{"compound": "interstitial O near the interface of amorphous HfO2 on amorphous In2O3", "system": "2.9 Å into the amorphous In2O3 from interface 2, bonded to 1 Hf + 2 In at charge +1, bonded to 4 In at charge -2, Fermi level at the VBM of amorphous In2O3, against O2 molecules", "method": "DFT (r2SCAN)", "remark": "one site in one model; the defect moves or rebonds away from this site; a charge may be bound only by the small cell; not checked against measurements", "formation energy of the defect with charge q = +1 [eV]": 0.08}
{"compound": "Al(N(CH3)2)(dmap) adsorbed on Al/Cu-terminated η2-CuAl(001) (axes b < c < a)", "system": "dmap: 1-dimethylamino-2-propoxide", "method": "rev-vdW-DF2", "remark": "this method missed its lab check", "formation energy with Al(s), CH₄(g), H₂O(g), NH₃(g) and H₂(g) as reference species [eV]": 2.38}
{"compound": "atomic H adsorbed on Si-terminated NiSi2(111) precovered with 10.4 Si per nm²", "system": "1.15 nm² cell", "method": "r2SCAN+rVV10//rev-vdW-DF2", "remark": "the same calculation in rev-vdW-DF2 missed its lab check on clean surfaces", "ΔE_f (vs. H₂(g)) [eV]": -0.69, "shift in adsorption energy vs. the clean surface (positive if weaker) [eV]": -0.27}
{"compound": "a Ge vacancy near the interface of GeO2 on Ge(001)", "system": "0.1 Å into the amorphous GeO2 from interface 2, at a site bonded to 1 Ge + 3 O, Fermi level at the VBM of Ge, against Ge", "method": "HISS", "remark": "one site in one model; includes a wider rearrangement of the stack; not checked against measurements", "formation energy of the defect with charge q = 0 [eV]": 0.71}
{"compound": "H on IrSi(011) (b < a < c), Si-terminated and precovered with 8.9 Cl adatoms/nm²", "system": "slab cell with a surface area of 1.57 nm²", "method": "r2SCAN+rVV10//rev-vdW-DF2", "remark": "the same calculation in rev-vdW-DF2 missed its lab check on clean surfaces", "ΔE_f (vs. H₂(g)) [eV]": -0.81, "shift in adsorption energy vs. the clean surface (positive if weaker) [eV]": -0.28}
{"compound": "WCl adsorbed on (112)-oriented, Si-terminated tetragonal WSi₂ after prior adsorption of 4.8 I atoms/nm²", "system": "slab cell with a surface area of 1.24 nm²", "method": "r2SCAN+rVV10//rev-vdW-DF2", "remark": "the same calculation in rev-vdW-DF2 missed its lab check on clean surfaces", "formation energy relative to W(s), HCl(g) and H₂(g) [eV]": -0.38, "shift in adsorption energy vs. the clean surface (positive if weaker) [eV]": 0.77}
{"compound": "Al(N(CH₃)₂)2Cp adsorbed on the Al/Ru-terminated RuAl(110) surface", "method": "r2SCAN+rVV10//rev-vdW-DF2", "remark": "the same calculation in rev-vdW-DF2 missed its lab check; an adsorbate's ring lies on the surface, and has nearly left its metal; the slab's lower magnetic state isn't used", "formation energy E_f with respect to Al(N(CH₃)₂)2Cp(g) [eV]": -4.49, "formation energy referenced to solid Al and gas-phase CH₄, NH₃ and H₂ [eV]": 5.96}
{"compound": "substitutional As on the Ga site near the interface of Al₂O₃ on In₀.₅Ga₀.₅As(110)", "system": "0.9 Å into the In0.5Ga0.5As from interface 2, the lower (110) face of In0.5Ga0.5As against Al2O3, at a site bonded to 3 As + 1 O, Fermi level at the VBM of In0.5Ga0.5As, against grey As and α-Ga", "method": "DFT (r2SCAN)", "remark": "one site in one model; includes a wider rearrangement of the stack; not converged with the cell's size; not checked against measurements", "formation energy of the defect with charge q = -1 [eV]": 1.58}
{"compound": "Zr(C2H4)CpCl2 adsorbed on Al-terminated D023-ZrAl3(110)", "method": "rev-vdW-DF2", "remark": "this method missed its lab check", "formation energy referenced to solid Zr and gas-phase CH₄, HCl and H₂ [eV]": 1.80}
{"compound": "SiH₃SiH₂ adsorbed on the (211) surface of iridium precovered with 1.6 hfac per nm²", "system": "1.82 nm² cell, hfac: hexafluoroacetylacetonate", "method": "RPBE//rev-vdW-DF2", "remark": "the same calculation in rev-vdW-DF2 missed its lab check on clean surfaces; a bond is so stretched that an adsorbate may be little more than its pieces", "formation energy referenced to gas-phase SiH₄ and H₂ [eV]": -1.29}
{"compound": "interstitial O₂ molecule in a-InGaZnO of composition In:Ga:Zn = 2:1:2", "system": "at a void-edge site hosting molecular O₂ (S = 1) at q = 0, neither O coordinated to a metal, E_F = E_C, O₂ gas reference", "method": "DFT (r2SCAN)", "remark": "a learned potential made the glass; not checked against measurements, and a related check on crystals missed; without dispersion; one site in one model; includes a lasting rearrangement of the glass", "formation energy at charge 0 [eV]": 0.82}
{"compound": "adsorbed COOH on Si/Ti-terminated Ti₅Si₃(0001)", "method": "RPBE//rev-vdW-DF2", "remark": "the same calculation in rev-vdW-DF2 missed its lab check; the program warned about an electronic state", "energy of formation from H₂O(g), CH₄(g) and H₂(g) [eV]": 1.18}
{"compound": "CH₃NC(CH)N on Al/Cu-terminated θ-CuAl₂(101)", "method": "rev-vdW-DF2", "remark": "this method missed its lab check", "energy of formation from CH₄(g), NH₃(g) and H₂(g) [eV]": 2.78}
{"compound": "SiHI₂ on Co/Si-terminated CoSi(100) + 1.3 iPr-amd/nm² precoverage", "system": "1.56 nm² cell, iPr-amd: N,N'-diisopropylacetamidinate", "method": "rev-vdW-DF2", "remark": "this method missed its lab check on clean surfaces; a bond is so stretched that an adsorbate may be little more than its pieces", "energy of formation from HI(g), SiH₄(g) and H₂(g) [eV]": -3.79}
{"compound": "SiH₂SiH₂ adsorbed on Cl-precovered (4.4 nm⁻²) Si-terminated Mo₃Si(110)", "system": "slab cell with a surface area of 1.35 nm²", "method": "r2SCAN+rVV10//rev-vdW-DF2", "remark": "the same calculation in rev-vdW-DF2 missed its lab check on clean surfaces", "formation energy referenced to gas-phase SiH₄ and H₂ [eV]": -2.23, "shift in adsorption energy vs. the clean surface (positive if weaker) [eV]": -0.22}
{"compound": "Hf_Mo substitutional defect near the interface of amorphous HfO₂ on 1L MoS₂", "system": "3.0 Å into the monolayer MoS2 from interface 2, at a site bonded to 6 S, Fermi level at the VBM of monolayer MoS2, against hcp Hf and bcc Mo", "method": "r2SCAN+rVV10", "remark": "one site in one model; a broken-symmetry spin state; not checked against measurements", "formation energy of the defect with charge q = 0 [eV]": -0.38}
{"compound": "atomic oxygen adsorbed on ruthenium (0001) with chlorine preadsorbed at 5.9 atoms/nm²", "system": "slab cell with a surface area of 1.02 nm²", "method": "optB88-vdW//rev-vdW-DF2", "remark": "the same calculation in rev-vdW-DF2 missed its lab check on clean surfaces", "formation energy referenced to gas-phase H₂O and H₂ [eV]": -0.23, "shift in adsorption energy vs. the clean surface (positive if weaker) [eV]": 0.46}
{"compound": "near-interface H_i at the GaN(0001)/HfO₂ interface", "system": "1.3 Angstrom into the amorphous HfO₂ layer from interface 1, the Ga-face (0001) GaN/HfO₂ interface, +1 state bonded to 1 O, -1 state bonded to 2 Hf, Fermi level at the top of the GaN valence band, against H₂ molecules", "method": "hybrid DFT (HSE06)", "remark": "one site in one model; the H stays a proton, with its electrons on the stack's own atoms; not checked against measurements", "formation energy of the defect with charge q = 0 [eV]": 1.25}
{"compound": "an Al vacancy near the interface of SiO2 on the polar faces of Al0.25Ga0.75N", "system": "0.6 Å into the Al0.25Ga0.75N from interface 1, the metal face, (0001), of Al0.25Ga0.75N against SiO2, at a site bonded to 3 N + 1 O, Fermi level at the VBM of Al0.25Ga0.75N, against fcc Al", "method": "DFT (r2SCAN)", "remark": "one site in one model; a broken-symmetry spin state; not checked against measurements", "formation energy of the defect with charge q = 0 [eV]": 7.72}
{"compound": "AlH(CH₃) adsorbed on (110)-oriented, Al/Ir-terminated IrAl after prior adsorption of 7.8 Cl atoms per nm²", "system": "slab cell with a surface area of 1.02 nm²", "method": "RPBE//rev-vdW-DF2", "remark": "the same calculation in rev-vdW-DF2 missed its lab check on clean surfaces; the layer rearranges into a higher form than its reference, and a lower one may exist", "formation energy relative to Al(s) and CH₄(g) [eV]": -0.92}
{"compound": "interstitial H in the Si₃N₄/Si(111) interface region", "system": "depth 0.6 Å in amorphous Si₃N₄ measured from interface 1, 1 N bonds in the +1 charge state, 1 Si bonds in the -1 charge state, E_F at VBM(Si), chemical potential from isolated H₂", "method": "HISS", "remark": "one site in one model; its depth differs with its charge; not checked against measurements", "formation energy of the defect with charge q = +1 [eV]": -2.14}
{"compound": "SiH3 adsorbed on Si-terminated tetragonal MoSi2(112) precovered with 9.7 F per nm²", "system": "1.24 nm² cell", "method": "RPBE//rev-vdW-DF2", "remark": "the same calculation in rev-vdW-DF2 missed its lab check on clean surfaces; the surface itself rearranges; may include a further rebuilding of the surface", "formation energy referenced to gas-phase SiH₄ and H₂ [eV]": 0.43, "shift in adsorption energy vs. the clean surface (positive if weaker) [eV]": 0.94}
{"compound": "Al(iPr-amd)Cl adsorbed on Al-terminated Ni2Al3(10-11)", "system": "iPr-amd: N,N'-diisopropylacetamidinate", "method": "rev-vdW-DF2", "remark": "this method missed its lab check", "formation energy with Al(s), CH₄(g), NH₃(g), HCl(g) and H₂(g) as reference species [eV]": 2.47}
{"compound": "interstitial O atom in the vicinity of the a-Al₂O₃/a-InGaZnO₄ interface", "system": "1.5 Å into the amorphous InGaZnO4 from interface 2, bonded to 1 Al + 1 O at charge 0, bonded to 1 Al + 2 In at charge -2, Fermi level at the VBM of amorphous InGaZnO4, against O2 molecules", "method": "hybrid DFT (HSE06)", "remark": "one site in one model; not checked against measurements", "formation energy of the defect with charge q = 0 [eV]": 1.26}